{"compound": "potassium lutetium tetrafluoride", "space_group": "#166", "system": "neutral vacancy on the lutetium sublattice (V_Lu), 24-atom supercell", "method": "PBE+D3", "net spin moment of the cell [μB]": 1, "largest spin moment on one atom [μB]": 0.581}
{"compound": "ferroelectric orthorhombic zirconia", "system": "nitrogen dopant on an oxygen site (N_O) (3-fold site), doped with 12.5% nitrogen", "method": "DFT (LDA)", "net spin moment of the cell [μB]": 1, "largest spin moment on one atom [μB]": 0.587}
{"compound": "HfSiC2", "space_group": "#156", "system": "phosphorus dopant on a carbon site (P_C) (next to 1 Hf and 3 Si), doped with 8.33% phosphorus", "method": "DFT (r2SCAN)", "remark": "doubtful: the moment doesn't fit the electron count, so bands are partly filled on this k-mesh", "net spin moment of the cell [μB]": 0.562, "largest spin moment on one atom [μB]": 0.090}
{"compound": "strontium titanate", "space_group": "#123", "system": "vanadium dopant on a titanium site, 25% V doping, +1.5% biaxial strain in the (001) plane", "method": "BLYP", "net spin moment of the cell [μB]": 1, "largest spin moment on one atom [μB]": 0.715}
{"compound": "yttrium niobate", "space_group": "#13", "system": "titanium dopant on an yttrium site (Ti_Y), 1 out of 4", "method": "DFT (r2SCAN)", "net spin moment of the cell [μB]": 1}
{"compound": "Sc3GaAlN5", "space_group": "Cm", "system": "neutral Sc vacancy (site 3 of 3), 30-atom cell", "method": "hybrid DFT (HSE06)", "remark": "doubtful", "net spin moment of the cell [μB]": 1}
{"compound": "AlBN2", "space_group": "#115", "system": "neutral vacancy on the nitrogen sublattice (V_N), 32-atom supercell", "method": "DFT-PBE", "net spin moment of the cell [μB]": 0.999, "largest spin moment on one atom [μB]": 0.135}
{"compound": "indium antimonide", "system": "neutral vacancy on the antimony sublattice (V_Sb), 32-atom supercell", "method": "DFT-PBE", "remark": "doubtful", "net spin moment of the cell [μB]": 0.223, "largest spin moment on one atom [μB]": 0.020}
{"compound": "SiO2", "space_group": "C2", "system": "Ga substituting for Si (site 2 of 3), 1 in 8", "method": "DFT-PBEsol", "net spin moment of the cell [μB]": 1, "largest spin moment on one atom [μB]": 0.170}
{"compound": "InAl3O6", "space_group": "#146", "system": "zinc dopant on an aluminum site (Zn_Al) (site 2 of 3), 1 out of 12", "method": "BLYP", "remark": "doubtful: a missing or small moment may come from starting with too little spin, or none", "net spin moment of the cell [μB]": 0.000, "largest spin moment on one atom [μB]": 0.000}
{"compound": "willemite-II Si3N4", "space_group": "I-43d", "system": "neutral Si vacancy, 28-atom cell", "method": "DFT-PBE", "net spin moment of the cell [μB]": 4, "largest spin moment on one atom [μB]": 0.415}
{"compound": "MoPO5", "space_group": "#85", "system": "neutral phosphorus on the molybdenum site (P_Mo), 28-atom supercell", "method": "DFT-PBE", "net spin moment of the cell [μB]": 3, "largest spin moment on one atom [μB]": 0.381}